Q: What does r2SCAN give for the point defect In$_\text{Ta}$ in tantalum hemicarbide in P$\bar{3}$m1, no. 164?
A: The Bader charge of In is 0.25 e, the magnetic moment of In is 0 μB, the relaxation volume is 3.2 Å³, the shortest In-C distance is 2.46 Å and the shortest In-Ta distance is 2.86 Å.

Q: What does r2SCAN give for In on Mo's site in Mo3Si in Pm-3n?
A: The Bader charge of In is 0.30 e, the magnetic moment of In is 0 μB, the relaxation volume is 6.5 Å³, the shortest In-Mo distance is 2.55 Å and the shortest In-Si distance is 2.78 Å.

Task: estimate the r2SCAN on r2SCAN+rVV10 geometries result for a surface In atom (bonded to 3 P, and to I of the adsorbate; 0.2 Å below the adsorbate-free surface's top heavy atom; one of 2 alike) beside reacted SiH2I2 (split into H2ISi (on In and P) and I (on In)) on clean InP(110) surface (coverage 0.68 per nm²) (remark: other products may be lower).
Answer: Bader charge of In (ground state) 0.97 e, Bader charge of In (with the core hole, counting its charge) 1.12 e and range of the initial-state In 3d5/2 shifts over the like atoms (highest less lowest) 0.09 eV

Q: What does r2SCAN give for In_i in amorphous Ta$_{50}$N$_{32}$O$_{18}$ (relaxed from the largest voids, mean over sites) (remark: a learned potential made the glass)?
A: The Bader charge of In (at the easiest hop's saddle) is 0.99 e, the Bader volume of In (at the easiest hop's saddle) is 16.2 Å³, the magnetic moment of In (at the easiest hop's saddle) is 0 μB and the distance from In to its nearest atom (at the easiest hop's saddle) is 2.09 Å.

Task: estimate the r2SCAN on r2SCAN+rVV10 geometries result for a surface In atom (bonded to 5 O, and to Cl of the adsorbate; 0.9 Å below the adsorbate-free surface's top heavy atom) beside intact adsorbed HfCl4 on adsorbate-free In$_{2}$O$_{3}$(111) in the bixbyite structure (coverage 0.56 per nm²) (remark: partly dissociated, with a bond stretched by over 18%; at best metastable, as a reacted form is lower).
Answer: Bader charge of In (ground state) 1.90 e and Bader charge of In (with the core hole, counting its charge) 2.33 e

Task: estimate the r2SCAN result for In_i in amorphous W$_{64}$B$_{20}$N$_{16}$ (relaxed from the largest voids, mean over sites) (remark: a learned potential made the glass).
Answer: Bader charge of In (at rest) 0.50 e, Bader volume of In (at rest) 16.0 Å³, magnetic moment of In (at rest) 0 μB and distance from In to its nearest atom (at rest) 2.40 Å

Q: What does r2SCAN give for In_Ni substitutional defect in amorphous Ni$_{50}$Ta$_{50}$ (mean over sites) (remark: a learned potential made the glass)?
A: The Bader charge of In is -0.22 e, the Bader volume of In is 17.0 Å³, the magnetic moment of In is 0 μB and the distance from In to its nearest atom is 2.45 Å.

Task: estimate the r2SCAN result for cleavage fracture on a (10$\bar{1}$0) plane decorated with In_Ga substitutional defects in gallium(III) nitride in P6$_{3}$mc, no. 186 (wurtzite structure, 1.51 In per nm² or 1 per 4 primitive cells of the plane, neutral cell, cut between atomic planes 1.84 Å apart, with Ga and N outermost on both sides, with In on the relaxed surface after cleaving).
Answer: Bader charge of In 1.46 e, shortest In-N distance 2.029 Å and height of In above the outermost host atom -0.05 Å

Task: estimate the r2SCAN result for Hg on Ga's site in CuAu-I ordered InGaAs2 in P-4m2 (In and Ga in alternate (001) planes (the real alloy is mostly random), charge -1, atom: In with 4 As at 2.59 to 2.64 Å, 4.2 Å from the defect).
Answer: Bader charge of In (ground state) 0.70 e and change in the Bader charge of In (from the perfect crystal) -0.01 e